Simulation summary

Zn2Au3Mg2 in Cmmm, No. 65 | r2SCAN | optical reflectivity R at 450 nm 81 % | optical reflectivity R at 550 nm 80 % | optical reflectivity R at 633 nm 79 % | optical reflectivity R at 650 nm 78 %
Bi5Rh5Nb4 in I-4, No. 82 | r²SCAN shifted to the HSE06 gap | RI (long-wavelength limit) 4.44 | optical dielectric constant 19.7 | n at 589 nm 6.20 | birefringence in the long-wavelength limit 0.021 | double refraction for 589 nm light 0.281 | direct absorption edge (α = 1 μm⁻¹) 1.67 eV
Nb2Ta5Ti in I4/mmm, No. 139 | r2SCAN | worst-axis ρ0λ 5.27 ×10⁻¹⁶ Ω m²
Ru2Sc3Y in P4/mmm, No. 123 | r2SCAN | yttrium 4d occupation number per atom 2.2 | Y 4d-band center vs. EF (occupied states) -0.99 eV | scandium 3d occupation number per atom 1.8 | Sc 3d-band center vs. EF (occupied states) -1.76 eV | ruthenium 4d occupation number per atom 7.6 | Ru 4d-band center vs. EF (occupied states) -1.95 eV
Sc2RhPt in P4/mmm | r2SCAN | CIELAB lightness L* 73 | color coordinate a* 10 | CIELAB b* 25 | CIELAB chroma 27
NpFeZnO6 in P-31c, No. 163 | HSE06 | calculated direct gap Eg^dir 2.54 eV | calculated band-gap energy (incl. SOC) 2.38 eV
Al2NaRbCl8 in R-3, No. 148 | r²SCAN+rVV10 | hole effective mass in the ab plane 13 m_0 | hole eff. mass (c direction) 7.4 m_0
CsHgPu2Cl8 in P2/m | r²SCAN+rVV10 | formation energy per atom -2.03 eV/atom
CsLi2BaCl5 in P4/mmm | r²SCAN+rVV10 shifted to the HSE06 gap | RI (long-wavelength limit) 1.68 | optical dielectric constant 2.82 | n at 589 nm 1.70 | birefringence in the long-wavelength limit 0.004 | double refraction for 589 nm light 0.004 | νd 51
CsCeO5As in C2/c, No. 15 | r2SCAN | mean atoms-in-molecules (AIM) basin volume for Cs 33.5 Å3 | mean atoms-in-molecules (AIM) basin volume for Ce 16.6 Å3 | mean atoms-in-molecules (AIM) basin volume for As 8.1 Å3 | mean atoms-in-molecules (AIM) basin volume for O 17.1 Å3
GaScO3 in R-3, No. 148 | HSE06 | calculated band gap 6.20 eV
La12Si5Bi in Immm, No. 71 | r2SCAN | m(Bi) -0.06 μ_B
α-copper pyroarsenate | r2SCAN | pressure coefficient of the band gap dE_g/dP -42.8 meV/GPa | calculated hydrostatic deformation potential of the gap (dE_g/dlnV) 2.58 eV | calculated dE_g^dir/d ln V 2.60 eV | slope of ln(magnetic moment) vs. ln(volume) -0.07 | bulk modulus 60.2 GPa
fergusonite-type europium orthotantalate | r²SCAN shifted to the HSE06 gap | direct absorption edge (α = 1 μm⁻¹) 3.47 eV | calculated absorption onset relative to the band gap 0.08 eV | direct absorption edge (α = 10 μm⁻¹) 3.55 eV | direct absorption coefficient at 589 nm 0.00 per μm | photovoltaic efficiency limit of a 0.5 μm film from direct optical transitions 1.5 %
Cs2Pm2PaSe6 in C2/m | r²SCAN+rVV10 | formation energy per atom -1.93 eV/atom
Ni19Er3B10 in C2/m, No. 12 | r2SCAN | average Er Bader charge 1.67 e | average Ni Bader charge -0.10 e | average B Bader charge -0.32 e
Sr3CrB3O9 in R-3, No. 148 | r²SCAN+U | 15 component of the elastic stiffness tensor in Voigt notation 12.5 GPa
Sr3Sb2Te2S4 in R-3m, No. 166 | r²SCAN+rVV10 | Pugh's ratio B/G 1.63 | speed of longitudinal sound waves 3.89 km s⁻¹ | transverse sound velocity 2.26 km s⁻¹ | average speed of sound 2.51 km s⁻¹ | TD 244 K | amorphous limit of the lattice thermal conductivity 0.50 W/(m K)
BiSn2Ca in P4/mmm, No. 123 | r²SCAN+rVV10 | density of electronic states at εF 0.57 per eV per atom
Zr4C2Bi in R-3m, No. 166 | r2SCAN | density of electronic states at εF 0.43 per eV per atom
Na2PbPuI8 in P2/m | r²SCAN+U | maximum integrated spin magnetization within an atomic sphere 4.45 μ_B
RhCo in Pmma, No. 51 | r2SCAN | formation energy per atom 0.01 eV/atom
CeSeBr in P2_1/c, No. 14 | r²SCAN+rVV10 | net magnetization 0.33 μB per atom
Nb2ZrIn2S6 in R32, No. 155 | r²SCAN+rVV10 | In 5s contribution to N(EF) in states per eV per In atom 0.045 | In 5p contribution to N(EF) in states per eV per In atom 0.083 | Zr 4d contribution to N(EF) in states per eV per Zr atom 1.14 | Nb 4d contribution to N(EF) in states per eV per Nb atom 1.24 | S 3p contribution to N(EF) in states per eV per S atom 0.11